Within r2SCAN, the H_i⁰ defect in Cr4SbSe8 [R-3m] (26 atoms per supercell) is found to have a greatest distance moved by any host atom of 0.124 Å.